Computed values

| Formula | Symmetry | Case | expt. | Method | Remark | Surface energy γ [J m-2] |
|---|---|---|---|---|---|---|
| dhcp Al | P63/mmc | (0001) surface, 11.8 Å film | Al (Fm-3m): mean surface energy = 1.14 J/m² (at 23-32% of melting temperature, possibly oxidized surface, void annealing) | EAM (force field) | - | 0.61 |
| Ir2P | Fm-3m | (111) surface, 9.7 Å film | - | DFT (LDA) | doubtful: it includes the strain energy of another functional's geometry | 2.34 |
| Co1 Mn1 | P$\bar{6}$m2 | (11$\bar{2}$0) surface plane, 8.5 Å film | - | DFT (r2SCAN) | doubtful | 3.73 |
| As2 Ga5 P1 Sb2 | R3m | (11$\bar{2}$0) surface plane, 4.1 Å film | - | DFT (LDA) | doubtful: it includes the strain energy of another functional's geometry | 0.56 |
| aluminum antimonide | F$\bar{4}$3m | (110) surface plane, 4.4 Å film | - | DFT-PBEsol | - | 0.54 |
| CdZn3S4 | Amm2 | (010) surface, 14.0 Å film | - | DFT (LDA) | doubtful: it includes the strain energy of another functional's geometry | 1.59 |
| Ga1 In4 Sb5 | R3m | (11$\bar{2}$0) surface plane, 9.3 Å film | - | MACE-MPA-0 (machine-learned potential) | - | 0.38 |
| As1 Ga6 P5 | C2 | (100) surface plane, 11.8 Å film | - | MACE-MPA-0 (machine-learned potential) | - | 0.74 |
| ZrTi2O | Cmmm | (100) surface, 4.7 Å film | - | PET-OMAD-S (machine-learned potential) | - | 1.67 |
| In3PAsSb | Imm2 | (010) surface, 10.9 Å film | - | DFT (r2SCAN) | doubtful: it includes the strain energy of another functional's geometry | 0.54 |
| hafnium titanate | I$\bar{4}$m2 | (100) surface plane, 5.9 Å film | - | PBE+U | doubtful: it includes the strain energy of another functional's geometry | 0.91 |
| 2H-LiNbS2 | P63/mmc | (11-20) surface, 5.0 Å film | - | CHGNet 0.3.0 (machine-learned potential) | - | 0.81 |
| As3 Ga2 In1 | P3m1 | (11$\bar{2}$0) surface plane, 6.3 Å film | - | SevenNet-l3i5 (machine-learned potential) | - | 0.49 |
| Hf1 N2 Ti3 | Amm2 | (010) surface plane, 13.9 Å film | - | PET-OMAD-S (machine-learned potential) | - | 2.03 |
| potassium phosphide | P6$_3$/mmc | (0001) surface plane, 10.1 Å film | - | DFT-PBEsol | doubtful: it includes the strain energy of another functional's geometry | 0.24 |
| GaPO4 | I-4 | (100) surface, 4.9 Å film | - | MACE-MPA-0 (machine-learned potential) | - | 0.81 |
| Ag1 Li2 Sn2 | I4$_1$/amd | (001) surface plane, 9.9 Å film | - | DFT-PBE | doubtful: it includes the strain energy of another functional's geometry | 1.02 |
| B2 CoFe | Pm-3m | (110) surface, 7.9 Å film | - | DFT-PBE | doubtful: it includes the strain energy of another functional's geometry | 2.61 |
| stishovite (silica) | P4$_2$/mnm | (001) surface plane, 5.4 Å film | SiO2 (amorphous): mean surface energy = 0.259 J/m² (296 K, surface in air, HF solution calorimetry) | non-SCC DFTB (tight binding) | - | 0.40 |
| WC-type molybdenum phosphide | - | (11$\bar{2}$0) surface plane, 8.0 Å film | - | DFT-PBEsol | doubtful: it includes the strain energy of another functional's geometry | 2.77 |
| Nb | Im-3m | (001) surface, 6.6 Å film | Nb (Im-3m): mean surface energy = 2.1 J/m² (high temperature, near melting point) | DFT-PBEsol | doubtful: it includes the strain energy of another functional's geometry | 2.84 |
| chromium monoboride | Cmcm | (001) surface plane, 5.8 Å film | - | rev-vdW-DF2 | doubtful: it includes the strain energy of another functional's geometry | 4.26 |
| alpha-gallium oxide | - | (0001) surface plane, 4.5 Å film | - | PBE+D3(BJ) | doubtful: it includes the strain energy of another functional's geometry | 1.40 |
| PbCl2-type barium iodide | - | (001) surface plane, 5.3 Å film | - | DFT (r2SCAN) | doubtful: it includes the strain energy of another functional's geometry | 0.07 |